| Crystal | Symmetry | Case | Theory | Remark | Isotropic hyperfine coupling constant of ¹⁷⁷Hf [MHz] | ¹⁷⁷Hf dipolar HFC A_dip (A∥ = A_iso + 2A_dip) [MHz] |
|---|---|---|---|---|---|---|
| m-hafnium dioxide | - | F–Mg complex (FO–MgHf), charge 0, spin 1/2, on the O site with 3 Hf at a mean 2.08 Å, about C1 symmetry, nucleus: Hf with 7 O at 2.03 to 2.22 Å, 2.17 Å from the atom with the most spin | PBEsol on HSE06 geometries | this charge is never the stable one; the isotropic part lacks core polarization | -15.2 | -0.49 |
| HZO | #7 | C–Y complex (CO–YHf), polar orthorhombic phase, Hf and Zr in alternate (001) planes, charge 0, spin 1/2, on the O site with 2 Hf and 2 Zr at a mean 2.19 Å, about C1 symmetry, nucleus: Hf with 6 O at 2.07 to 2.24 Å and 1 C at 2.41 Å, 2.41 Å from the atom with the most spin | HSE | this charge is never the stable one; the isotropic part lacks core polarization | 67.7 | 6.52 |